Simulation summary

ordered SnSe0.5S0.5 (Pmc21) was studied in r²SCAN, where its electronic dielectric permittivity ε_el (r2SCAN meta-GGA) equals 13.86.
Ba2ThO4 (Pbam) was studied in r²SCAN, where its electronic dielectric permittivity ε_el (r2SCAN meta-GGA) equals 3.88.
Within r²SCAN, Hg2MoO3(SeO3) (Pbcm) is found to have an electronic dielectric permittivity ε_el (r2SCAN meta-GGA) of 5.16.
InVO4 (Cmcm) was studied in r²SCAN, where its electronic dielectric permittivity ε_el (r2SCAN meta-GGA) equals 3.86.
Within r²SCAN, KCuO2 (Cmcm) is found to have an electronic dielectric permittivity ε_el (r2SCAN meta-GGA) of 3.68.
Within r²SCAN, orthorhombic LaScO3 (Pnma) is found to have an electronic dielectric permittivity ε_el (r2SCAN meta-GGA) of 4.63.
NaInS2 (I-42d) was studied in r²SCAN, where its electronic dielectric permittivity ε_el (r2SCAN meta-GGA) equals 4.19.
Within r²SCAN, CdZnSe2 (P-4m2) is found to have an electronic dielectric permittivity ε_el (r2SCAN meta-GGA) of 6.52.
YTa3O9 (P21/m) was studied in r²SCAN, where its electronic dielectric permittivity ε_el (r2SCAN meta-GGA) equals 4.85.
Within r²SCAN, pyrite-type MgO2 is found to have an electronic dielectric permittivity ε_el (r2SCAN meta-GGA) of 2.85.
Ga8SnSi7O28 (P1) was studied in r²SCAN, where its electronic dielectric permittivity ε_el (r2SCAN meta-GGA) equals 3.11.
Within r²SCAN, 14H-SiC is found to have an electronic dielectric permittivity ε_el (r2SCAN meta-GGA) of 6.60. Experimentally, SiC (α) has an electronic permittivity of 6.7 (from n squared).